DFT results

Crystal  System  Theory  Remark  Result
bare MgO(100)  C atom (bonded to N and 3 C; one of 2 alike) of intact adsorbed W(NtBu)2(NMe2)2, coverage 0.57 per nm²  PBEsol ΔSCF on r²SCAN+rVV10 geometries  not checked against measurements  core-level C 1s binding-energy shift (relative to C bonded to N and 3 C in gaseous W(NtBu)2(NMe2)2) -0.29 eV
Mo(110), with half a layer of O in threefold hollows (2×1)  C atom (in C6H16NSi; bonded to 3 H and C; one of 4 alike) of reacted SiH3(NiPr2) (split into C6H16NSi (on O) and H (on Mo)), coverage 0.89 per nm²  RPBE ΔSCF on r²SCAN+rVV10 geometries  not checked against measurements; other products may be lower; the hole is probably overscreened in this small cell  C 1s binding energy shift with respect to C bound to 3 H and another C in gaseous SiH3(NiPr2) (adsorbate-free surface's work function added) 0.01 eV
bare Pt(111)  C atom (in CO; bonded to O, and to 2 Pt of the surface) of the adsorbed product of the step CoCp(CO)2 → Co(C5H5)(CO)* + CO*, coverage 0.94 per nm²  PBEsol ΔSCF on r²SCAN+rVV10 geometries  not checked against measurements; not fully relaxed in its magnetic state; the product may have lower forms  C 1s binding energy shift vs. C bound to O and Co in gaseous CpCo(CO)2 (adsorbate-free surface's work function added) -0.88 eV
α-cristobalite SiO2(101) surface with 4.9 single silanol groups per nm²  C atom (in C3H7Cl3MoO; bonded to 3 H and C; one of 2 alike) of the adsorbed product of the step O-MoCl4* + iPrOH → O-MoCl3(OiPr)* + HCl (earlier: MoCl5 binds at O-H and loses Cl as HCl), at a coverage of 0.61/nm²  PBEsol ΔSCF on r²SCAN+rVV10 geometries  not checked against measurements; the product may have lower forms  C 1s core-level shift (CLS) relative to C bonded to 3 H and C in gas-phase iPrOH, averaged over 2 such atoms -0.24 eV
TiN(111), with a full layer of NH in the places of the next N  C atom (in C4H12NSi; bonded to 2 H, N and C; one of 2 alike) of the adsorbed product of the step N-H* + SiH2(NEt2)2 → N-SiH2(NEt2)* + HNEt2, coverage 1.08 per nm²  PBEsol ΔSCF on r²SCAN+rVV10 geometries  not checked against measurements; an idealized termination; the product may have lower forms; the hole is probably overscreened in this small cell  core-level C 1s binding-energy shift (relative to C bonded to 2 H, N and C in gaseous SiH2(NEt2)2, after adding the adsorbate-free surface's work function) -1.63 eV
Cl–Si(100)(2×1) with one Si–Cl bond per dimer atom  C atom (in C6H18AlN3; bonded to 3 H and N; C-N 1.44 Å; one of 4 alike) of reacted Al(NMe2)3 (turned into C6H18AlClN3 (with Cl from the slab, on Si)), at a coverage of 0.85/nm²  r²SCAN ΔSCF on r²SCAN+rVV10 geometries  not checked against measurements; other products may be lower  C 1s core-electron binding energy shift (ΔCEBE) from C bonded to 3 H and N in an isolated Al(NMe2)3 molecule -1.10 eV; initial-state part of the C 1s shift (relative to C bonded to 3 H and N in gaseous Al(NMe2)3) 0.08 eV; final-state (screening) part of the C 1s shift (relative to C bonded to 3 H and N in gaseous Al(NMe2)3) -1.18 eV
fluorinated wurtzite ZnO(10-10), with 11.9 F per nm²  C atom (in C5HF6O2; bonded to O and 2 C; one of 2 alike) of reacted hexafluoroacetylacetone (enol) (split into C5HF6O2 (on Zn) and H (on O)), coverage 0.75 per nm²  r²SCAN ΔSCF on r²SCAN+rVV10 geometries  not checked against measurements; the surface is metastable, as it has a lower form; other products may be lower; less sure, as electrons probably drifted into a level that the hole pulls down  core-level C 1s binding-energy shift (relative to C bonded to O and 2 C in gaseous Hhfac, a mean over 2 such atoms) -0.76 eV; final-state (screening) part of the C 1s shift (relative to C bonded to O and 2 C in gaseous Hhfac, a mean over 2 such atoms) -1.51 eV
clean (111) surface of copper  C atom (in C11H10Co2O5; bonded to 2 C and 2 Co) of the adsorbed product of the step CCTBA → CO* + C11H10Co2O5* (CCTBA dissociates at its Co-C bond), at a coverage of 1.14/nm²  r²SCAN ΔSCF on r²SCAN+rVV10 geometries  not checked against measurements; the product may have lower forms  core-level C 1s binding-energy shift (relative to C bonded to 2 C and 2 Co in gaseous CCTBA, after adding the adsorbate-free surface's work function) -1.57 eV; initial-state part of the C 1s shift (relative to C bonded to 2 C and 2 Co in gaseous CCTBA, after adding the adsorbate-free surface's work function) 0.44 eV; final-state (screening) part of the C 1s shift (relative to C bonded to 2 C and 2 Co in gaseous CCTBA, after adding the adsorbate-free surface's work function) -2.01 eV
pristine (0001) facet of β-phase Si3N4  C atom (in C8H12Pt; bonded to H, 2 C and Pt) of reacted Pt(MeCp)Me3 (split into C9H15Pt (on N and Si) and H (on N)), at a coverage of 0.67/nm²  PBEsol ΔSCF on r²SCAN+rVV10 geometries  not checked against measurements; the surface is metastable, as it has a lower form; other products may be lower; less sure, as electrons probably drifted into a level that the hole pulls down  core-level C 1s binding-energy shift (relative to C bonded to H, 2 C and Pt in gaseous Pt(MeCp)Me3, a mean over 2 such atoms) 0.96 eV
amorphous Ta2O5 with 4.7 OH groups/nm²  C atom (in C6H16HfN2; bonded to 3 H and C; one of 2 alike) of the adsorbed product of the step O-H* + O-Hf(NEtMe)3* → (O)2Hf(NEtMe)2* + HNEtMe (earlier: Hf(NEtMe)4 binds at O-H and loses NEtMe as HNEtMe), at a coverage of 0.79/nm²  r²SCAN ΔSCF on r²SCAN+rVV10 geometries  not checked against measurements; one small patch, and a learned potential made the glass; the surface is metastable, as it has a lower form; the product may have lower forms  BE(C 1s) − BE(C 1s of C bonded to 3 H and one C in Hf(NEtMe)4 gas) -0.69 eV; initial-state part of the C 1s binding-energy shift relative to C bonded to 3 H and C in gas-phase Hf(NEtMe)4 0.07 eV; C 1s core-level shift, final-state (screening) term, referenced to C bound to 3 H and C in gaseous TEMAH -0.76 eV
amorphous Al2O3 with 7.2 OH groups/nm²  C atom (bonded to N and 3 C) of intact adsorbed Ta(NtBu)(NEt2)3, at a coverage of 0.45/nm²  HSE06 ΔSCF on r²SCAN+rVV10 geometries  not checked against measurements; one small patch, and a learned potential made the glass; the surface is metastable, as it has a lower form; at best metastable, as a reacted form is lower  core-level C 1s binding-energy shift (relative to C bonded to N and 3 C in gaseous Ta(NtBu)(NEt2)3) -0.50 eV
diamond (C)  substitutional Mn atom, charge -1, atom: C with 3 C at 1.51 Å and 1 Mn at 1.74 Å, 1.7 Å from the defect  r²SCAN ΔSCF  such values missed their lab check; one k-point can split like atoms by about 0.3 eV  ΔEB(C 1s) relative to the perfect crystal -2.87 eV; initial-state component of the carbon 1s XPS chemical shift, referenced to the defect-free host -2.70 eV; final-state contribution to the C 1s core-level shift relative to the perfect crystal -0.17 eV